DFT results

Q: What does GGA-PBE give for a neutral Sr vacancy in Sr2RuNbO6 in I4/m (30-atom cell) (remark: doubtful)?
A: The DOS near EF (about ±0.4 eV) is 0.302 states/eV per atom, the spin polarization near EF is -58.15 % and the net μ_spin per cell is 4.999 Bohr magnetons.

Task: estimate the DFT-LDA result for a sheet of W2SSe3 in P2/m (2 layers).
Answer: IP 5.50 eV

Q: What does GGA-PBEsol give for Ga2 In1 O6 Sc1 in P-3m1?
A: The bulk modulus is 194 GPa.

Task: estimate the GGA-PBEsol result for a neutral Ti monovacancy (V_Ti) in Al6 Ta1 Ti1 in Cmmm (32-atom simulation cell).
Answer: average outward relaxation of the first-neighbor shell around the defect -0.002 Å and displacement d_max of the most displaced host atom 0.124 Å

Q: What does GGA-PBEsol give for a (100) slab of Ge1 Ni2 Y2 (thickness ≈ 8 Å, indices referred to the ordered cell)?
A: The unit-cell parameter a is 5.215 Å, the unit cell dimension b is 8.316 Å, the average nearest-neighbor distance ⟨dNN⟩ is 2.546 Å and the thickness t measured between outermost atomic centres is 6.216 Å.

Task: estimate the r²SCAN result for a neutral O monovacancy (V_O) (site 1 of 2) in Cu4 O3 in I41/amd (Cu-rich environment, 28 atoms per supercell) (remark: doubtful: it includes the strain energy of another functional's geometry).
Answer: formation energy 1.43 eV

Q: What does GGA-PBE give for a (11-20) film of InN (about 7 Å thick, with Al for the outermost In)?
A: The computed energy band gap is 1.19 eV.

Task: estimate the r²SCAN result for a neutral Cr-on-Si antisite in CrSi2 in I4/mmm (27-atom cell, Cr-rich) (remark: doubtful: it includes the strain energy of another functional's geometry).
Answer: formation energy 1.62 eV